Simulation summary

Q: What does LC-ωPBE give for the cesium lithium telluride CsLiTe (P4/nmm, #129)?
A: The calculated smallest direct gap is 7.632 eV.

Q: What does v2-sregTM give for Sn$_2$Pb$_2$S$_2$TeSe (Pm, #6)?
A: The calculated smallest direct gap is 0.914 eV.

Q: What does DFT-r2SCAN give for MgCdZn2Se4 (I-42m)?
A: The calculated smallest direct gap is 1.911 eV.

Task: estimate the DFT-HSE06 result for In$_2$BAs$_2$Sb (Imm2, #44).
Answer: calculated smallest direct gap 0.720 eV

Q: What does OFR2 give for cubic perovskite CaSnO$_3$ (Pm$\bar{3}$m, #221)?
A: The calculated smallest direct gap is 2.877 eV.

Q: What does DFT-HSE06 give for Tl3TeBr (C2/m) (-3% biaxial strain in the (100) plane)?
A: The calculated smallest direct gap is 1.468 eV, the energy relative to the unstrained cell is 4.789 meV/atom and the mean in-plane stress, positive in tension is -0.697 GPa.

Task: estimate the PBEsol+D3(BJ) result for the magnesium zinc cadmium telluride MgZnCd$_5$Te$_7$ (Cm, #8) (under an applied pressure of 1 GPa).
Answer: calculated smallest direct gap 0.991 eV

Q: What does DFT-r2SCAN give for A-type Y$_2$O$_3$ (biaxial ε$_∥$ = +1.6%, (0001) plane)?
A: The calculated smallest direct gap is 5.101 eV.
In experiments on unstrained Y2O3 (Ia-3), the band gap is 5.6 eV (approximate).

Q: What does DD-r²SCANH give for CdBe$_7$S$_5$Se$_3$ (P3m1, #156) (under biaxial strain of +1.5% in the (0001) plane, other dimensions fixed)?
A: The calculated smallest direct gap is 3.682 eV.

Q: What does GW (G0W0@r²SCAN) give for Na2TlPSe4 (I-42m, no. 121)?
A: The calculated smallest direct gap is 3.319 eV.

Task: estimate the DFT-r2SCAN result for Cs2AgIrCl6 (P-3m1, no. 164).
Answer: calculated smallest direct gap 2.247 eV

Q: What does DD-RSH-CAM give for CaHe$_2$SnF$_6$ (Fm$\bar{3}$m, #225)?
A: The calculated smallest direct gap is 13.88 eV.

Q: What does B3PW91 give for B1 RbI?
A: The calculated smallest direct gap is 5.260 eV.
Measurements on RbI (Fm-3m) find a band gap of 6.1 eV (rocksalt).

Task: estimate the DFT-r2SCAN result for the lithium tantalum oxide Li$_7$TaO$_6$ (R3, #146) (under biaxial strain of +2.4% in the (0001) plane, other dimensions fixed).
Answer: calculated smallest direct gap 5.126 eV

Q: What does DFT (LDA) give for the calcium gallium aluminum sulfide CaGaAlS$_4$ (P4/nbm, #125)?
A: The calculated smallest direct gap is 2.430 eV.

Q: What does PBEsol+D3 give for Ba3SSe2 (Immm)?
A: The calculated smallest direct gap is 2.287 eV.

Task: estimate the DFT-HSE06 result for In$_3$Ga$_2$P$_4$Sb (Cm, #8) (+2.25% shear deformation between [100] and [010]).
Answer: calculated smallest direct gap 1.166 eV, energy relative to the unstrained cell 1.204 meV/atom and shear stress 0.682 GPa

Q: What does DFT-HSE06 give for Ba2TlSbO6 (I4/m) (at 12 GPa)?
A: The calculated smallest direct gap is 2.184 eV.

Task: estimate the DFT-HSE06 result for Ra$_2$SeF$_2$ (I4/mmm, #139).
Answer: calculated smallest direct gap 3.646 eV

Q: What does N12-SX give for Sr$_3$GeO$_4$ (Amm2, #38)?
A: The calculated smallest direct gap is 3.125 eV.

Q: What does r²SCAN0 give for BiGaSO6 (P312)?
A: The calculated smallest direct gap is 4.713 eV.

Q: What does DFT-HSE06 give for Rb$_3$SbTe$_3$ (R3m, #160) (in the Cs$_3$SbTe$_3$ lattice)?
A: The calculated smallest direct gap is 1.995 eV.

Q: What does optB88-vdW give for Sn$_3$S$_2$Se$_4$ (P3m1, #156) (+1% strain along the [0001] axis, no transverse cell relaxation)?
A: The calculated smallest direct gap is 0.942 eV.

Q: What does r²SCAN+D3(BJ) give for PNO$_2$F$_6$ (C2/m, #12) (under an applied pressure of 2 GPa)?
A: The calculated smallest direct gap is 4.340 eV.